{"formula": "amorphous In-Zn oxide (In:Zn = 2:1)", "case": "In atom (bonded to 4 O; to 5 O without the defect; 2.29 Å from the defect) at an O vacancy holding one H (charge +1; as H on metal; the missing O was bonded to 3 In and 1 Zn; nearest metals In at 1.9 Å, In at 2.3 Å, In at 2.3 Å, Zn at 2.7 Å and In at 3.3 Å)", "xc": "HSE06 on r²SCAN geometries", "remark": "such values missed their lab check, which had only other elements; a learned potential made the glass", "¹¹⁵In NMR quadrupolar coupling parameter C_Q [MHz]": 195}
{"formula": "amorphous indium gallium oxide with an atomic In:Ga ratio of 2:1", "case": "In atom (bonded to 5 O and 1 H; to 5 O without the defect; 1.98 Å from the defect) at interstitial H (charge -1; as H on metal; nearest metals In at 1.8 Å, In at 2.0 Å, Ga at 2.7 Å, In at 3.5 Å and In at 3.6 Å)", "xc": "HSE06 on r²SCAN geometries", "remark": "such values missed their lab check, which had only other elements; a learned potential made the glass; usually not the lowest form at this charge; includes a lasting rearrangement of the glass", "¹¹⁵In NMR quadrupolar coupling parameter C_Q [MHz]": -232}
{"formula": "amorphous indium zinc oxide with an atomic In:Zn ratio of 5:1", "case": "In atom (bonded to 6 O; to 5 O without the defect; 2.70 Å from the defect) at interstitial H (charge -1; as a hydroxyl; nearest metals In at 2.4 Å, In at 2.7 Å, In at 2.8 Å, In at 2.8 Å and Zn at 3.2 Å)", "xc": "DFT-r2SCAN", "remark": "such values missed their lab check, which had only other elements; a learned potential made the glass; it may ionize in a larger cell; metals trap two of the electrons, and in HSE06 such forms are almost never as stable as charge +1; includes a lasting rearrangement of the glass", "¹¹⁵In NMR quadrupolar coupling parameter C_Q [MHz]": -223, "ηQ": 0.75}
{"formula": "amorphous indium gallium oxide with an atomic In:Ga ratio of 3:1", "case": "In atom (bonded to 6 O; 2.93 Å from the defect) at interstitial H (charge +1; as a hydroxyl; nearest metals In at 2.4 Å, In at 2.6 Å, In at 2.6 Å, In at 2.8 Å and In at 2.9 Å)", "xc": "HSE06 on r²SCAN geometries", "remark": "such values missed their lab check, which had only other elements; a learned potential made the glass", "¹¹⁵In NMR quadrupolar coupling parameter C_Q [MHz]": -139}